Calculated properties

4H-SiC (P63mc), interstitial W / r²SCAN / Bader charge of the W atom in charge state +4: 1.15 e / Bader charge of the W atom in charge state +3: 0.83 e / Bader charge of the W atom in charge state +2: 0.40 e / Bader charge of the W atom in charge state +1: 0.22 e / Bader charge of the W atom in charge state 0: 0.05 e
alpha-OSn, W at an interstitial site (W_i) / r²SCAN+rVV10 / Bader charge of the W atom in charge state +1: 1.76 e / Bader charge of the W atom in charge state 0: 1.65 e